First-principles data

According to Stillinger-Weber (force field), trigonal ordered ZnSe$_{0.5}$Te$_{0.5}$ (P3m1) (+1% (0001) biaxial strain) has an E(ε) − E(0) of 2.337 meV atom⁻¹ and an average in-plane stress (tensile positive) of 1.398 GPa.

At the MACE-MPA-0 (machine-learned potential) level, rhombohedral ordered ZnSn$_{0.5}$Si$_{0.5}$O$_{3}$ (R3) (+2.4% (0001) biaxial strain) shows an E(ε) − E(0) of 13.83 meV atom⁻¹ and an average in-plane stress (tensile positive) of 8.375 GPa.

According to PET-OMat-S (machine-learned potential), cubic ordered Mg$_{0.75}$Zn$_{0.25}$O (Pm-3m) (+0.5% [110] uniaxial strain) has an E(ε) − E(0) of 0.186 meV atom⁻¹ and a uniaxial stress (tension positive) of 1.250 GPa.

At the PET-OMat-S (machine-learned potential) level, tetragonal InAg (P4/mmm) (-1% (100) biaxial strain) shows an E(ε) − E(0) of 0.148 meV atom⁻¹ and an average in-plane stress (tensile positive) of -0.096 GPa.

According to PBEsol, Zn4Ga2O7 (P63/mmc) (+0.75% uniaxial strain along [11-20]) has an E(ε) − E(0) of 0.228 meV atom⁻¹ and a uniaxial stress (tension positive) of 0.933 GPa.

At the GFN1-xTB (tight binding) level, a two-dimensional crystal of ordered W$_{0.5}$Mo$_{0.5}$S$_{2}$ (-0.5% in-plane biaxial strain) shows an E(ε) − E(0) of 0.584 meV atom⁻¹ and an avg. in-plane σ$_{2D}$ (tension > 0) of -0.631 N/m.

At the PBE level, wurtzite InSb (P63mc) (+1% biaxial strain in the (11-20) plane) shows an E(ε) − E(0) of 1.446 meV atom⁻¹ and an average in-plane stress (tensile positive) of 0.702 GPa.

According to PBE, monoclinic ordered In$_{0.875}$Al$_{0.125}$N (Pm) (-1% (001) biaxial strain) has an E(ε) − E(0) of 2.593 meV atom⁻¹ and an average in-plane stress (tensile positive) of -2.597 GPa.

At the Stillinger-Weber (force field) level, a two-dimensional crystal of ordered Mo$_{0.25}$W$_{0.75}$S$_{0.5}$Se$_{1.5}$ (-1% in-plane biaxial strain) shows an E(ε) − E(0) of 2.876 meV atom⁻¹ and an avg. in-plane σ$_{2D}$ (tension > 0) of -1.542 N/m.

According to PBE, zinc-blende InAs (F-43m) (-0.75% uniaxial strain along [111]) has an E(ε) − E(0) of 0.374 meV atom⁻¹ and a uniaxial stress (tension positive) of -0.558 GPa.

At the PET-OMAD-S+D3(BJ) (machine-learned potential) level, trigonal ordered In$_{0.5}$Ga$_{0.5}$N (P3m1) (+1.2% [0001] uniaxial strain) shows an E(ε) − E(0) of 1.587 meV atom⁻¹ and a uniaxial stress (tension positive) of 3.191 GPa.

According to MACE-MPA-0 (machine-learned potential), tetragonal AlRuLa$_{2}$O$_{6}$ (I4/m) ((001) biaxial strain, ε$_{∥}$ = +1.5%, ε$_{⊥}$ = 0) has an E(ε) − E(0) of 6.119 meV atom⁻¹ and an average in-plane stress (tensile positive) of 5.259 GPa.